First-principles data

crystal & symmetry & case & method & remark & result \\
\hline
WIrNi4 & F-43m & -1.5% biaxial strain in the (001) plane & r²SCAN & - & electronic density of states near the Fermi level (within about 0.2 eV) 1.003 states/eV per atom; energy relative to the unstrained structure 8.776 meV/atom; mean in-plane stress σ∥ (positive = tensile) -8.055 GPa \\
Pt5PbGe & P4/mmm & - & r²SCAN+SOC & - & volume per atom 16.8 Å³/atom \\
CuAg2Se & C2/m & - & vdW-DF3-opt1 & - & electronic density of states near the Fermi level (within about 0.2 eV) 0.245 states/eV per atom \\
HgBe3S3Te & P3m1 & - & HSEsol & - & computed band gap Eg 1.24 eV \\
LaFAt2 & R3m & - & vdW-DF2 & doubtful & me* 5.40 m0 \\
Mg3CdZn3O7 & R3m & -1.2% equibiaxial strain in (0001) & GGA-PBEsol & - & volume per atom 12.2 Å³/atom \\
MgBeSe2 & I-42d & - & PET-OMat-S (machine-learned potential) & - & bulk modulus K 57 GPa \\
double perovskite NaLa2TaO6 & - & - & HSE & - & computed minimum vertical band gap 5.824 eV \\